Calculated properties

| Formula | Case | Theory | Remark | Result |
|---|---|---|---|---|
| an isolated pair of neutral H and Cu atoms | lowest electronic state found, relative to the separate atoms | scalar-relativistic ωB97M-V | not checked against measurements | interaction energy ΔE_int at 1.2 Å -2.177 eV |
| isolated neutral Na–Nb atom pair | lowest potential curve found, separated-atom asymptote set to zero | scalar-relativistic PBE0 | not checked against measurements | interaction energy ΔE_int at 0.2 Å 8526.4 eV; interaction energy ΔE_int at 0.25 Å 5295.9 eV; interaction energy ΔE_int at 0.3 Å 3449.0 eV; interaction energy ΔE_int at 0.35 Å 2356.1 eV; interaction energy ΔE_int at 0.4 Å 1680.5 eV; interaction energy ΔE_int at 0.45 Å 1237.9 eV |
| an isolated pair of neutral Li and Os atoms | lowest electronic state found, relative to the separate atoms | scalar-relativistic Hartree-Fock | not checked against measurements; lacks spin-orbit coupling, which matters here | interaction energy ΔE_int at 0.7 Å 125.1 eV; interaction energy ΔE_int at 0.8 Å 76.60 eV; interaction energy ΔE_int at 0.9 Å 47.67 eV; interaction energy ΔE_int at 1 Å 30.25 eV; interaction energy ΔE_int at 1.1 Å 19.83 eV; interaction energy ΔE_int at 1.2 Å 13.31 eV |
| isolated neutral Fe–In atom pair | lowest potential curve found, separated-atom asymptote set to zero | scalar-relativistic Hartree-Fock | not checked against measurements | interaction energy ΔE_int at 0.3 Å 8119.8 eV; interaction energy ΔE_int at 0.35 Å 5471.0 eV; interaction energy ΔE_int at 0.4 Å 3817.3 eV; interaction energy ΔE_int at 0.45 Å 2756.8 eV; interaction energy ΔE_int at 0.5 Å 2021.0 eV; interaction energy ΔE_int at 0.6 Å 1073.1 eV |
| isolated neutral B–Br atom pair | lowest potential curve found, separated-atom asymptote set to zero | scalar-relativistic MP2 | not checked against measurements | interaction energy ΔE_int at 0.125 Å 8360.5 eV; interaction energy ΔE_int at 0.15 Å 6031.4 eV; interaction energy ΔE_int at 0.2 Å 3447.6 eV; interaction energy ΔE_int at 0.25 Å 2183.9 eV; interaction energy ΔE_int at 0.3 Å 1495.6 eV; interaction energy ΔE_int at 0.35 Å 1062.3 eV |
| isolated neutral Cd–Os atom pair | lowest potential curve found, separated-atom asymptote set to zero | scalar-relativistic r2SCAN | not checked against measurements | interaction energy ΔE_int at 0.9 Å 439.0 eV; interaction energy ΔE_int at 1 Å 273.2 eV |
| an isolated pair of neutral Pd and Ta atoms | lowest electronic state found, relative to the separate atoms | scalar-relativistic ωB97M-V | not checked against measurements; lacks spin-orbit coupling, which matters here | interaction energy ΔE_int at 1.1 Å 141.5 eV; interaction energy ΔE_int at 1.2 Å 87.02 eV; interaction energy ΔE_int at 1.3 Å 53.05 eV; interaction energy ΔE_int at 1.4 Å 31.81 eV; interaction energy ΔE_int at 1.5 Å 18.56 eV; interaction energy ΔE_int at 1.6 Å 10.33 eV |
| an isolated pair of neutral Cl and Ru atoms | lowest electronic state found, relative to the separate atoms | scalar-relativistic LDA | not checked against measurements | interaction energy ΔE_int at 2 Å -4.421 eV |
| isolated neutral Ne–Rb atom pair | lowest potential curve found, separated-atom asymptote set to zero | scalar-relativistic ωB97M-V | not checked against measurements | interaction energy ΔE_int at 1.8 Å 3.805 eV; interaction energy ΔE_int at 2 Å 1.750 eV; interaction energy ΔE_int at 2.2 Å 0.799 eV; interaction energy ΔE_int at 2.4 Å 0.371 eV; interaction energy ΔE_int at 2.6 Å 0.182 eV; interaction energy ΔE_int at 2.8 Å 0.099 eV |
| an isolated pair of neutral He and Ge atoms | lowest electronic state found, relative to the separate atoms | scalar-relativistic CCSD(T) | not checked against measurements | interaction energy ΔE_int at 0.7 Å 54.57 eV; interaction energy ΔE_int at 0.8 Å 33.16 eV; interaction energy ΔE_int at 0.9 Å 20.38 eV; interaction energy ΔE_int at 1 Å 12.72 eV; interaction energy ΔE_int at 1.1 Å 8.093 eV; interaction energy ΔE_int at 1.2 Å 5.262 eV |
| isolated neutral Rb–Ba atom pair | lowest potential curve found, separated-atom asymptote set to zero | scalar-relativistic MP2 | not checked against measurements | interaction energy ΔE_int at 1.6 Å 37.69 eV; interaction energy ΔE_int at 1.8 Å 20.61 eV; interaction energy ΔE_int at 2 Å 11.71 eV; interaction energy ΔE_int at 2.2 Å 6.725 eV; interaction energy ΔE_int at 2.4 Å 4.200 eV; interaction energy ΔE_int at 2.6 Å 2.866 eV |
| isolated neutral Zr–Xe atom pair | lowest potential curve found, separated-atom asymptote set to zero | scalar-relativistic PBE0 | not checked against measurements | interaction energy ΔE_int at 1.4 Å 64.86 eV; interaction energy ΔE_int at 1.5 Å 45.24 eV; interaction energy ΔE_int at 1.6 Å 31.68 eV; interaction energy ΔE_int at 1.8 Å 15.61 eV; interaction energy ΔE_int at 2 Å 7.534 eV; interaction energy ΔE_int at 2.2 Å 3.545 eV |
| isolated neutral He–Au atom pair | lowest potential curve found, separated-atom asymptote set to zero | scalar-relativistic LDA | not checked against measurements | interaction energy ΔE_int at 0.8 Å 50.79 eV; interaction energy ΔE_int at 0.9 Å 30.67 eV; interaction energy ΔE_int at 1 Å 18.58 eV; interaction energy ΔE_int at 1.1 Å 11.26 eV; interaction energy ΔE_int at 1.2 Å 6.830 eV; interaction energy ΔE_int at 1.3 Å 4.163 eV |
| an isolated pair of neutral Zn and Sb atoms | lowest electronic state found, relative to the separate atoms | scalar-relativistic CCSD(T) | not checked against measurements | interaction energy ΔE_int at 2.4 Å 0.293 eV; interaction energy ΔE_int at 2.6 Å 0.024 eV |
| isolated neutral Zn–Re atom pair | lowest potential curve found, separated-atom asymptote set to zero | scalar-relativistic Hartree-Fock | not checked against measurements | interaction energy ΔE_int at 0.35 Å 7874.8 eV; interaction energy ΔE_int at 0.4 Å 5319.5 eV; interaction energy ΔE_int at 0.45 Å 3726.7 eV; interaction energy ΔE_int at 0.5 Å 2679.0 eV; interaction energy ΔE_int at 0.6 Å 1424.5 eV; interaction energy ΔE_int at 0.7 Å 773.2 eV |
| isolated neutral Mo–Hf atom pair | lowest potential curve found, separated-atom asymptote set to zero | scalar-relativistic Hartree-Fock | not checked against measurements; lacks spin-orbit coupling, which matters here | interaction energy ΔE_int at 1.1 Å 132.7 eV; interaction energy ΔE_int at 1.2 Å 82.66 eV; interaction energy ΔE_int at 1.3 Å 51.90 eV; interaction energy ΔE_int at 1.4 Å 32.84 eV; interaction energy ΔE_int at 1.5 Å 20.90 eV; interaction energy ΔE_int at 1.6 Å 13.33 eV |
| an isolated pair of neutral Sc and Os atoms | lowest electronic state found, relative to the separate atoms | scalar-relativistic r2SCAN | not checked against measurements; lacks spin-orbit coupling, which matters here | interaction energy ΔE_int at 1.6 Å 0.139 eV; interaction energy ΔE_int at 1.8 Å -3.272 eV; interaction energy ΔE_int at 2 Å -4.430 eV |
| isolated neutral Xe–La atom pair | lowest potential curve found, separated-atom asymptote set to zero | scalar-relativistic PBE0 | not checked against measurements | interaction energy ΔE_int at 2.4 Å 3.214 eV; interaction energy ΔE_int at 2.6 Å 1.526 eV; interaction energy ΔE_int at 2.8 Å 0.691 eV; interaction energy ΔE_int at 3 Å 0.299 eV; interaction energy ΔE_int at 3.25 Å 0.104 eV; interaction energy ΔE_int at 3.5 Å 0.039 eV |
| an isolated pair of neutral Se and Bi atoms | lowest electronic state found, relative to the separate atoms | scalar-relativistic PBE0 | not checked against measurements | interaction energy ΔE_int at 0.8 Å 644.6 eV; interaction energy ΔE_int at 0.9 Å 397.4 eV; interaction energy ΔE_int at 1 Å 249.1 eV |
| an isolated pair of neutral Pd and Sb atoms | lowest electronic state found, relative to the separate atoms | scalar-relativistic ωB97M-V | not checked against measurements | interaction energy ΔE_int at 2.4 Å -1.371 eV |
| an isolated pair of neutral Cu and In atoms | lowest electronic state found, relative to the separate atoms | scalar-relativistic r2SCAN | not checked against measurements | interaction energy ΔE_int at 1.3 Å 39.33 eV; interaction energy ΔE_int at 1.4 Å 24.51 eV; interaction energy ΔE_int at 1.5 Å 15.13 eV; interaction energy ΔE_int at 1.6 Å 8.899 eV; interaction energy ΔE_int at 1.8 Å 2.120 eV; interaction energy ΔE_int at 2 Å -0.754 eV |
| isolated neutral Mg–V atom pair | lowest potential curve found, separated-atom asymptote set to zero | scalar-relativistic r2SCAN | not checked against measurements; r2SCAN's free V atom has a configuration that isn't the lowest in CCSD(T) | interaction energy ΔE_int at 2.4 Å -0.224 eV; interaction energy ΔE_int at 2.6 Å -0.498 eV |
| an isolated pair of neutral Be and Cu atoms | lowest electronic state found, relative to the separate atoms | scalar-relativistic r2SCAN | not checked against measurements | interaction energy ΔE_int at 1.4 Å 1.581 eV; interaction energy ΔE_int at 1.5 Å 0.209 eV; interaction energy ΔE_int at 1.6 Å -0.706 eV; interaction energy ΔE_int at 1.8 Å -1.638 eV |
| isolated neutral Na–In atom pair | lowest potential curve found, separated-atom asymptote set to zero | scalar-relativistic CCSD(T) | not checked against measurements | interaction energy ΔE_int at 0.5 Å 1051.3 eV; interaction energy ΔE_int at 0.6 Å 597.1 eV; interaction energy ΔE_int at 0.7 Å 362.8 eV; interaction energy ΔE_int at 0.8 Å 233.0 eV; interaction energy ΔE_int at 0.9 Å 152.6 eV; interaction energy ΔE_int at 1 Å 97.13 eV |